First-principles data

Calculations on Ti-site Cu in rutile (titanium dioxide) (spin-polarized, total moment 2 μB at charge state -1 and 1 μB at charge state -2) with hybrid DFT (HSE06) (remark: depends on the cell's size) yield a mass-weighted lattice relaxation ΔQ between the -1 and -2 charge states of 3.69 amu^½ Å and a maximum atomic displacement between charge states -1 and -2 of 0.16 Å.
With RPBE, we obtain for grain boundary diffusion of Ru in bcc Mo along the Σ5(310)[001] symmetric tilt boundary (remark: the same calculation in r2SCAN missed its lab check) an activation energy for diffusion along [001] (including any defect formation energy) of 2.23 eV, an activation energy for diffusion along [1-30] (including any defect formation energy) of 2.23 eV, a change in diffusion activation energy from bulk to boundary (direction of lowest activation energy) of -1.26 eV and a minimum Q_gb plus segregation energy, relative to lattice diffusion of -1.91 eV.